Simulation summary

YNi2Ga (space group P63/mmc) by DFT-LDA → DOS near E_F (about ±0.2 eV) 0.559 states/eV per atom
Lu2CrAlO6 (space group P4/mmm) by hybrid DFT (HSE06) (remark: not the ground state) → enthalpy of formation -3.0 eV atom⁻¹
Ag2HgSnSTe3 (space group Cm), -0.8% equibiaxial strain in (010) by OFR2 (remark: doubtful: the gap is so narrow that the bands may be crossed or inverted) → theoretical lowest direct bandgap 0.185 eV
Al3B4N7 (space group R3m), under uniaxial strain of -1% in the [11-20] direction by PET-MAD-S 1.6 (machine-learned potential) → total energy per atom referenced to zero strain 1.043 meV/atom, uniaxial stress (+ tensile, − compressive) -4.323 GPa
InTaNi2 (space group P4/mmm) by DFT (PBEsol) → enthalpy of formation -0.2 eV atom⁻¹
C6H7FO3 (space group P1), at 2 GPa by rVV10 → electron effective mass m* 2.10 mₑ
Co3Ga (space group Immm) by TASK → DOS near E_F (about ±0.2 eV) 0.571 states/eV per atom, avg. Fermi velocity v_F 4.354 10⁵ m/s, spin polarization P close to the Fermi level -54.44 %, maximum local spin moment 1.887 μB
In7GaTe3Se5 (space group P3m1) by PBEsol0 → theoretical lowest direct bandgap 1.180 eV
Y3Co2Sn3 (space group C2/m) by DFT (r2SCAN) → lattice constant a 16.48 Å, lattice parameter b 4.355 Å, unit-cell parameter c 5.042 Å, volumetric mass density 6.905 g cm⁻³, average nearest-neighbor distance ⟨d_NN⟩ 2.725 Å, cell angle beta (conventional cell) 100.0 degrees
Hf2IrSi2 (space group C2/m), at 2 GPa by DFT (r2SCAN) → lattice constant a 9.989 Å, lattice parameter b 3.951 Å, unit-cell parameter c 9.354 Å, volumetric mass density 12.39 g cm⁻³, average nearest-neighbor distance ⟨d_NN⟩ 2.507 Å, minimum first-shell coordination distance d_min of Hf 2.672 Å
Ba2Zr2S5 (space group P4/mmm) by DFT (r2SCAN) → enthalpy of formation -2.0 eV atom⁻¹
KNiO6I (space group P312), uniaxial ε_[0001] = +2.4%, ε_⊥ = 0 by DFT (PBEsol) (remark: doubtful) → hole effective mass (harmonic mean over directions) 4.482 mₑ